Calculations on Zn8Ta15WN32(20-1) surface (Cm) with r2SCAN yield a surface energy per unit area of 1.67 J/m2.
Calculations on Er2CuAl(111) surface (P4/mmm) with r²SCAN+rVV10 yield a surface energy per unit area of 1.57 J/m2.
With r2SCAN, we obtain for the (112) surface of Fe5Ir (Cmmm) a surface energy per unit area of 2.71 J/m2.
With r2SCAN, we obtain for Ta11WSi24(20-1) surface (C2) a surface energy per unit area of 2.24 J/m2.
Calculations on MgPd5Sb(112) surface (P4/mmm) with r2SCAN yield a surface energy per unit area of 1.26 J/m2.
Calculations on the (105) surface of stannite Ag2CdGeSe4 (I-42m) with r²SCAN+rVV10 (remark: perhaps lowered by a distortion) yield a surface energy per unit area of 0.46 J/m2.
Calculations on AgAsO3(10-2) surface (P-1) with r2SCAN yield a surface energy per unit area of 0.43 J/m2.
With r2SCAN, we obtain for Li2Sr2Nb3O10(001) surface (I4/mmm) a surface energy per unit area of 0.83 J/m2.